{"formula": "aqueous-phase [CuI(H2O)3]", "case": "distorted tetrahedral, singlet", "xc": "ωB97M-V/SMD//B3LYP-D4 with no outer waters", "Wiberg bond index (WBI) between Cu and I": 0.37, "Cu–OH2 Wiberg bond index": 0.08}